Simulation summary

## interstitial F at the Σ5 (310)[001] symmetric tilt grain boundary in θ-CuAl2, solute coverage of one atom per 0.91 nm²
r2SCAN meta-GGA results
remark: not checked against measurements
E_seg,min (bulk interstitial reference in CuAl2, negative = bound): -0.11 eV